ZrO2 (P2_1/m), temperature: 600 by r²SCAN → lattice thermal conductivity along the most conductive direction at 600 K (BTE, r2SCAN) 7.03 W m-1 K-1, lattice thermal conductivity along the least conductive direction at 600 K (BTE, r2SCAN) 5.76 W m-1 K-1, max-to-min anisotropy ratio of the phonon thermal conductivity at 600 K from r²SCAN BTE calculations 1.22, isotope-pure κph at T = 600 K, averaged over directions (BTE, r2SCAN) 6.45 W m-1 K-1, mean relative phonon linewidth at 600 K (BTE, r2SCAN) 4.0 %, coherence fraction κC/(κP + κC) at 600 K from r2SCAN BTE calculations 8 %
zircon-type ThGeO4 by r²SCAN → lattice thermal conductivity along the most conductive direction at 600 K (BTE, r2SCAN) 5.98 W m-1 K-1, MFP below which phonons contribute 50% of κ_lat at 600 K (r²SCAN, BTE) 25.0 nm, isotope-pure κph at T = 600 K, averaged over directions (BTE, r2SCAN) 5.49 W m-1 K-1, four-phonon scattering fraction for heat-carrying modes at 600 K from the Boltzmann transport equation with r2SCAN 8 %
YNb3O6 (P-62m), temperature: 600 by r²SCAN → lattice thermal conductivity along the most conductive direction at 600 K (BTE, r2SCAN) 18.21 W m-1 K-1, lattice thermal conductivity along the least conductive direction at 600 K (BTE, r2SCAN) 7.19 W m-1 K-1, max-to-min anisotropy ratio of the phonon thermal conductivity at 600 K from r²SCAN BTE calculations 2.53, isotope-pure κph at T = 600 K, averaged over directions (BTE, r2SCAN) 14.56 W m-1 K-1, mean relative phonon linewidth at 600 K (BTE, r2SCAN) 1.0 %, MFP below which phonons contribute 50% of κ_lat at 600 K (r²SCAN, BTE) 20.2 nm